Q: What does PET-OMat-S (machine-learned potential) give for InAu2Sb3 [Imm2]?
A: The polycrystalline shear modulus in the Voigt-Reuss-Hill approximation is 11.18 GPa, the Hill Young's modulus E_H is 31.43 GPa, the Voigt-Reuss-Hill Poisson ratio ν_VRH is 0.405, the longitudinal sound velocity v_l (polycrystalline) is 2.898 km s⁻¹, the speed of sound (shear waves, polycrystal) is 1.156 km s⁻¹ and the Debye temperature from elastic constants is 127.0 K.

Task: estimate the OFR2 result for AgLi2AsI6 [R-3, no. 148].
Answer: harmonic average of the effective mass of holes over crystal directions 0.564 m0

Task: estimate the GGA-PBEsol result for Pb3Sn3C4Ge2 [Pmm2, no. 25].
Answer: DOS near E_F (about ±0.4 eV) 0.182 states/eV per atom

Q: What does TM give for Pt3NiTe4 [Fmmm, no. 69]?
A: The ΔH_f is -0.06 eV per atom.

Task: estimate the PET-OMat-S (machine-learned potential) result for Al2FeNb6 [P-62m, no. 189].
Answer: second-order elastic constant C44 76.40 GPa, Voigt-Reuss-Hill Poisson ratio ν_VRH 0.320, longitudinal sound velocity v_l (polycrystalline) 5.962 km s⁻¹, speed of sound (shear waves, polycrystal) 3.065 km s⁻¹ and Debye temperature from elastic constants 396.7 K

Q: What does r²SCAN give for Ti6O [P-31c, no. 163] (ε_biax = -1% in the (0001) plane)?
A: The DOS near E_F (about ±0.4 eV) is 0.730 states/eV per atom, the E_strained − E_unstrained is 3.129 meV/atom and the average in-plane normal stress (+ tensile, − compressive) is -3.119 GPa.

Task: estimate the r²SCAN result for GaIrRuCr [R3m, no. 160] (under uniaxial strain of -1% in the [1-100] direction).
Answer: average transverse strain 0.256 %

Task: estimate the r²SCAN result for Cu4CoTa [F-43m, no. 216].
Answer: DOS near E_F (about ±0.2 eV) 0.346 states/eV per atom

Q: What does PET-MAD-S 1.6 (machine-learned potential) give for Ga4In3P6As [Cm, no. 8] (ε_biax = -0.75% in the (100) plane)?
A: The average volume per atom is 22.6 A^3/atom.

Task: estimate the WC result for CoMo [Pm-3m, no. 221] (in the unit cell of TiCo).
Answer: calculated energy band gap 0.00 eV

Task: estimate the r²SCAN result for Ag3BrI2 [Imm2, no. 44].
Answer: average volume per atom 33.7 A^3/atom

Task: estimate the r²SCAN result for Ni3In2 [P-3m1].
Answer: average volume per atom 15.5 A^3/atom

Task: estimate the r²SCAN result for NiIrCrTa [Pmmm, no. 47].
Answer: DOS near E_F (about ±0.2 eV) 0.755 states/eV per atom, Fermi-surface average of v_F 3.600 10⁵ m/s, spin polarization near the Fermi level -0.38 % and maximum atom-resolved spin moment 2.550 μB

Q: What does GGA-PBEsol give for Al9CuAg2 [C2/m, no. 12]?
A: The average volume per atom is 15.9 A^3/atom.

Task: estimate the SCAN result for SnSi4 [I-4m2] (on the lattice of GeSi4).
Answer: calculated minimum direct band gap 0.190 eV

Q: What does GGA-PBEsol give for In2AuTi3 [P4/mmm, no. 123] (in the unit cell of Sc3AuIn2)?
A: The second-order elastic constant C44 is 45.05 GPa and the maximum atom-resolved spin moment is 0.393 μB.